Simulation summary

[DFT-r2SCAN] Ta3W in Immm: lattice constant a = 3.256 Å, lattice constant b = 4.626 Å, lattice constant c = 9.261 Å, density = 17.30 g/cm³, mean distance to the nearest neighbour = 2.778 Å
[DFT-r2SCAN] Pb2Fe2OS2F2 in I4/mmm, (001)-plane biaxial strain: -3%, cell clamped out of plane (remark: doubtful: the run may have ended in a false, metastable or unconverged electronic or spin state; without LO-TO splitting): highest zone-center phonon = 636 cm⁻¹
[DFT-r2SCAN] orthorhombic perovskite KNbO3, (010)-plane biaxial strain: +1.6%, cell clamped out of plane: lowest optical phonon at the zone centre (negative if imaginary) = -174.0 cm⁻¹, mean electronic relative permittivity = 4.786, long-wavelength refractive index (mean over directions) = 2.188; vs experimental value: unstrained KNbO3 (Amm2): electronic permittivity 4.5 (single crystal, at 1060 nm, square of refractive index at 1.06 um), refractive index 2.33 (at 633 nm)
[mBEEF] SmAs2O4Br in P4/mmm: density of states within about 0.2 eV of the Fermi level = 0.535 states/eV per atom, spin polarisation near the Fermi level = 99.33 %, largest spin moment on one atom = 5.040 μB